tetragonal YAuO (space group P4/nmm, #129), Ta<sub>Y</sub> center, 1 of 8 replaced by DFT (LDA) (remark: doubtful: it includes the strain energy of another functional's geometry) → energy of substitution 3.0 eV
MgCd2SSe2 (space group P3m1), (11-20) surface, 3.9 Å film by DFT-HSE06 (remark: doubtful: it includes the strain energy of another functional's geometry) → surface formation energy 0.3 J/m^2
cubic Cs<sub>2</sub>SeCl<sub>6</sub>(110) (space group Fm-3m, #225), 3.6-Å-thick slab by DFT-HSE06 → E<sub>vac</sub> − E<sub>VBM</sub> 7.1 eV
rhombohedral AgCuF<sub>6</sub>(11-20) (space group R-3, #148), 5.2-Å-thick slab by DFT-HSE06 → E<sub>vac</sub> − E<sub>CBM</sub> 8.7 eV
monoclinic Ni<sub>2</sub>Co<sub>4</sub>PdPt (space group Pm, #6) by DFT-PBEsol → magnetic moment per atom 1.1 μB/atom
monoclinic Si<sub>3</sub>Ge<sub>2</sub>Sn (space group Pm, #6), neutral Sn<sub>Si</sub> center (site 3 of 6), 24-site supercell, all Δμ = 0 relative to the elemental phases by PET-OMAD-S (machine-learned potential) → ΔE<sub>f</sub> 0.2 eV
EuHgPb (space group P63mc), (10-10) surface, 17.2 Å film by DFT-PBEsol → max. atomic spin moment m<sub>s</sub> 6.934 Bohr magnetons
monoclinic Na<sub>4</sub>AlGa<sub>3</sub>P<sub>4</sub>H<sub>4</sub> (space group Cm, #8) by DFT-r2SCAN → mass density 2.772 g cm⁻³, avg. NN distance r<sub>NN</sub> 2.003 Å, a 22.41 Å, unit cell dimension b 3.840 Å, c-axis lattice parameter 6.648 Å, β (conventional cell) 107.2 °